Calculated properties

Sr₂CaPBi (P4/mmm) by M06-SX → volume per atom 36.1 Å3/atom
gold nickel phosphide (AuNiP) (P4/nmm) by TM → volume per atom 13.9 Å3/atom
Pb6S2SeTe3 (Pmmm), -0.75% biaxial strain in the (001) plane by PBEsol → volume per atom 29.9 Å3/atom
ytterbium scandium rhodium telluride (YbScRh₂Te₂) (P4̄m2) by r²SCAN → volume per atom 21.5 Å3/atom
RuAg2O2F4 (C2/m) by PBEsol → volume per atom 14.5 Å3/atom
intermetallic Fe₂PtMnNi₄ (P4/mmm) by r²SCAN → volume per atom 12.0 Å3/atom
SrCoCuGa2 (P4/mmm) by MACE-MPA-0 (machine-learned potential) → volume per atom 19.9 Å3/atom
titanium ruthenium rhodium boride (TiRuRhB) (F4̄3m) by PBEsol → volume per atom 11.9 Å3/atom